Computed values

RPBE on rescaled rev-vdW-DF2 geometries run on B in place of one Si atom in the top plane of the Si-terminated C54-TiSi2(111) surface, axes a < b < c (remark: the same calculation in rev-vdW-DF2 missed its lab check on pure metals; the clean surface is partly reconstructed) finished: reaction energy of B-for-Si substitution by BH3 gas, with 3/2 H2(g) and solid Si as by-products = -0.04 eV, E_seg (vs. equivalent site 4.4 Å deep, negative when this site is preferred) = -0.61 eV
BEEF-vdW on rescaled rev-vdW-DF2 geometries run on Ru(10-10) with one Ru atom 4.6 Å below the surface replaced by As (remark: the same calculation in rev-vdW-DF2 missed its lab check on pure metals) finished: reaction energy of As-for-Ru substitution by AsH3 gas, with 3/2 H2(g) and solid Ru as by-products = 0.12 eV